Calculated properties

1. Ga2CS (I-42d), on the lattice of Al2CS: MS2 orientationally averaged effective hole mass (harmonic average) 0.343 mₑ
2. IO6SrTl (No. 149), ε_[1-100] = -3%, uniaxial: PBEsol volume per atom 15.2 Å^3/atom
3. F5GaNi (No. 71), using the ZnGaF5 cell parameters: r2SCAN (remark: doubtful) effective mass of electrons 5.64 mₑ
4. C8H4As2 (No. 14), at 2 GPa: DSH calculated E_g^dir 2.253 eV
5. Cr2Fe5Pd3 (No. 10): PBEsol (remark: doubtful) average DOS within approximately ±0.2 eV of the Fermi level 0.992 states/eV per atom, degree of spin polarisation around E_F -20.23 %, maximum local spin moment 2.857 Bohr magnetons
6. Sr2Cr3O5 (Cmmm): r2SCAN net magnetic moment μ 1.19 μB per atom
7. Pd3Te8 (No. 148), ε_[0001] = +0.8%, uniaxial: optB88-vdW calculated energy gap 0.00 eV
8. La2GeBr2 (P-3m1): PBEsol+D3(BJ) calculated E_g^dir 0.357 eV